DFT results

Crystal & System & Theory & Remark & Log10 of the rate constant of the reaction from the adsorbed state in s⁻¹ (250 °C) \\
\hline
clean TiN(100) surface & reaction [C2H3O2]* + Ru(tmm)(CO)3 → [C2H3O2]Ru(tmm)(CO)2* + CO (Ru(tmm)(CO)3 = tricarbonyl(trimethylenemethane)ruthenium) at a full inhibitor layer of acetic acid (bound by AcOH → C2H3O2* + ½ H2; 5.6 per nm²), 1.78 nm² periodic slab, gas held at 10 Pa & transition-state theory on optB88-vdW//r2SCAN+rVV10 & not checked against measurements; from a constrained structure, not a true saddle; with estimated vibrations & -28.1 \\